r²SCAN run on Ag3Ni2In in P-6m2, ε_biax = -1% in the (0001) plane (remark: doubtful) finished: strain energy = 1.862 meV atom⁻¹
PBE+D3 run on Al3As2Sb in P3m1, ε_biax = -1.5% in the (11-20) plane finished: volume = 24.7 Å³ per atom
PBE+D3(BJ) run on barium iodide in P-3m1 finished: relative energy E_rel (reference: Pnma structure) = 94.11 meV atom⁻¹
HSE06@PBE run on NaBH8O7 in P-1, ε_biax = +2% in the (001) plane finished: calculated lowest direct bandgap = 6.267 eV